In3AsSb2 (Imm2), uniaxial strain ε = +1.5% along [100] by DFT (PBEsol) → volume 32.6 Å³ per atom
Cu2Co2N (P4/mmm) by DFT (PBEsol) → volume 10.5 Å³ per atom
Mg2CuHgO4 (R3m) by PBE+D3(BJ) → volume 10.6 Å³ per atom
InAlP2 (P-4m2), uniaxial strain ε = -0.5% along [001] by SevenNet-0 (machine-learned potential) → volume 23.4 Å³ per atom
Er2Fe2CoSn5 (Ibam) by DFT (PBE) → volume 20.4 Å³ per atom
RuCoNi2Si8 (P2/m), under an applied pressure of 7.5 GPa by GFN1-xTB (tight binding) → volume 14.1 Å³ per atom
Ti4CN3 (Pmmm), -1% biaxial strain in the (010) plane by GFN1-xTB (tight binding) → volume 9.3 Å³ per atom
Sr2Pd5Cd5 (P-6m2), +2.4% biaxial strain in the (0001) plane by PET-OMAD-S (machine-learned potential) → volume 21.3 Å³ per atom
WMnZnAl9 (P-6m2) by DFT (PBE) → volume 16.1 Å³ per atom
BaSrZr2O6 (Fm-3m), under an applied pressure of 8 GPa by DFT (PBEsol) → volume 13.8 Å³ per atom
AgBiCl4 (C2/m) by PBE+D3(BJ) → volume 27.5 Å³ per atom
MnCoTe2S2 (Pm), +3.6% (001) biaxial strain by DFT (PBE) (remark: doubtful) → volume 19.8 Å³ per atom